formula & space group & case & method & remark & result \\
\hline
c-boron nitride & - & interstitial Fe atom, charge +2, no free-carrier scattering, 1e20 defects/cm³ & HSE06 (partly with r²SCAN force constants) + T-matrix and Boltzmann transport & the same calculation in r2SCAN missed its lab check on dopants that give free carriers; the defect's scattering is probably a little low; from a small supercell, whose images affect the defect strongly; rough, as a distortion around the defect is nearly unstable & κ$_{L}$ (300 K, boundary MFP 20 nm) 49.9 W/m-K; κ$_{L}$ (300 K, boundary MFP 100 nm) 101 W/m-K; κ$_{L}$ (300 K, boundary MFP 1000 nm) 145 W/m-K \\
rutile tin(IV) oxide & P4$_{2}$/mnm & substitutional N impurity at the O site, neutral, 1 unpaired electron, 1e20 defects/cm³, averaged over directions & r²SCAN + T-matrix and Boltzmann transport & this method missed its lab check; leaves out scattering by the defect's spin or reorientation & κ$_{L}$ (300 K, boundary MFP 20 nm) 11.8 W/m-K; κ$_{L}$ (300 K, boundary MFP 100 nm) 23.1 W/m-K; κ$_{L}$ (300 K, boundary MFP 1000 nm) 36.6 W/m-K \\
cubic boron monoarsenide & - & substitutional Si impurity at the As site, charge -1, no free-carrier scattering, 1e20 defects/cm³ & r²SCAN + T-matrix and Boltzmann transport & this method missed its lab check on dopants that give free carriers & LTC at 300 K with the defect modelled solely by its mass difference ΔM 259 W/m-K; κ$_{L}$ (300 K, defect IFC perturbation only) 922 W/m-K \\
gallium mononitride & - & substitutional Sn impurity at the Ga site, charge +1, no free-carrier scattering, 1e20 defects/cm³, averaged over directions & HSE06 (partly with r²SCAN force constants) + T-matrix and Boltzmann transport & the same calculation in r2SCAN missed its lab check on dopants that give free carriers; the defect's scattering is probably a little low & κ$_{L}$ (300 K, boundary MFP 20 nm) 18.4 W/m-K; κ$_{L}$ (300 K, boundary MFP 100 nm) 44.7 W/m-K; κ$_{L}$ (300 K, boundary MFP 1000 nm) 92.6 W/m-K \\
wurtzite BeO & P63mc & C on Be's site, charge -4, C relaxed off the site, like an interstitial beside a vacancy, no free-carrier scattering, 1e20 defects/cm³, averaged over directions & r²SCAN + T-matrix and Boltzmann transport & this method missed its lab check on dopants that give free carriers & LTC at 300 K with the defect modelled solely by its mass difference ΔM 343 W/m-K \\
4H-SiC & P63mc & Nb on C's site, 4H polytype, quasi-cubic (k) C site, charge +2, 1 unpaired electron, Nb relaxed off the site, no free-carrier scattering, 1e20 defects/cm³ & HSE06 (partly with r²SCAN force constants) + T-matrix and Boltzmann transport & the same calculation in r2SCAN missed its lab check on dopants that give free carriers; the defect's scattering is probably a little low; leaves out scattering by the defect's spin or reorientation; from a small supercell, whose images affect the defect strongly & κ$_{L}$ (⊥ c, 300 K) 144 W/m-K; lattice contribution to the thermal conductivity in the c direction at 300 K 134 W/m-K \\
IGZO & R3m & substitutional Ca impurity at the Ga site, ordered model, charge -1, no free-carrier scattering, 1e20 defects/cm³, averaged over directions & r²SCAN + T-matrix and Boltzmann transport & this method missed its lab check on dopants that give free carriers; the defect's scattering is probably a little low; the real, disordered material conducts heat much less well & κ$_{L}$ (300 K, boundary MFP 20 nm) 5.27 W/m-K; κ$_{L}$ (300 K, boundary MFP 100 nm) 9.15 W/m-K; κ$_{L}$ (300 K, boundary MFP 1000 nm) 15.4 W/m-K \\
gallium monoarsenide & - & substitutional Cr impurity at the Ga site, charge -1, 4 unpaired electrons, no free-carrier scattering, 1e20 defects/cm³ & r²SCAN + T-matrix and Boltzmann transport & this method missed its lab check on dopants that give free carriers; the defect's scattering is probably a little low; leaves out scattering by the defect's spin or reorientation; rough, as its electronic state depends on the k-points; sensitive to a small gap between the defect's levels & κ$_{L}$ (300 K, boundary MFP 20 nm) 5.45 W/m-K; κ$_{L}$ (300 K, boundary MFP 100 nm) 9.49 W/m-K; κ$_{L}$ (300 K, boundary MFP 1000 nm) 12.8 W/m-K \\
aluminium nitride & - & interstitial Si atom, charge +2, no free-carrier scattering, averaged over directions & HSE06 (partly with r²SCAN force constants) + T-matrix and Boltzmann transport & the same calculation in r2SCAN missed its lab check on dopants that give free carriers; the defect's scattering is probably a little low; rough, as a distortion around the defect is nearly unstable & lattice thermal conductivity at 300 K for a defect concentration of 1 × 10¹⁷ cm⁻³ 338 W/m-K; lattice thermal conductivity at 300 K for a defect concentration of 1 × 10¹⁸ cm⁻³ 322 W/m-K; lattice thermal conductivity at 300 K for a defect concentration of 1 × 10¹⁹ cm⁻³ 255 W/m-K; lattice contribution to the thermal conductivity at 300 K with 1 × 10²⁰ defects per cm³ 113 W/m-K; phononic thermal conductivity at 300 K with 1 × 10²¹ defects per cubic centimetre 29.1 W/m-K \\
beta-trisilicon tetranitride & P6$_{3}$/m & substitutional Zn impurity at the Si site, charge -2, no free-carrier scattering, averaged over directions & PBEsol (partly with r²SCAN force constants) + T-matrix and Boltzmann transport & the same calculation in r2SCAN missed its lab check on dopants that give free carriers; the defect's scattering is probably a little low; may not be converged in the phonon mesh; rough, as it's largely extrapolated to long waves; this method makes the pure crystal's conductivity far too high & phononic thermal conductivity at 300 K with 1 × 10²¹ defects per cubic centimetre 25.2 W/m-K \\
gallium(III) antimonide & - & substitutional P impurity at the Ga site, neutral, 1e20 defects/cm³ & HSE06 (partly with r²SCAN force constants) + T-matrix and Boltzmann transport & the same calculation in r2SCAN missed its lab check; rough, as its electronic state depends on the k-points; the force constants are rough & LTC at 300 K with the defect modelled solely by its mass difference ΔM 37.6 W/m-K; κ$_{L}$ (300 K, defect IFC perturbation only) 12.6 W/m-K \\
zinc-blende AlP & F-43m & interstitial O, neutral, 1e20 defects/cm³ & r²SCAN + T-matrix and Boltzmann transport & this method missed its lab check; may not be converged in the phonon mesh; rough, as an atom is too loosely held to be harmonic; its structure depends on the supercell's size & κ$_{L}$ (300 K, boundary MFP 20 nm) 12.1 W/m-K; κ$_{L}$ (300 K, boundary MFP 100 nm) 26.0 W/m-K; κ$_{L}$ (300 K, boundary MFP 1000 nm) 44.8 W/m-K \\